Computed values

According to PET-OMAD-S (machine-learned potential), Sr4N2HCl (space group R-3m, rhombohedral) has a bulk modulus of 51 GPa. At the DFT-PBEsol level, SrNi2Si2 (space group I4/mmm, tetragonal) shows a bulk modulus of 87 GPa. At the Stillinger-Weber (force field) level, Hg4Cd2SeTe5 (space group Cm, monoclinic) shows a bulk modulus of 44 GPa. According to EAM (force field), TaPd7 (space group C2/m, monoclinic) has a bulk modulus of 162 GPa.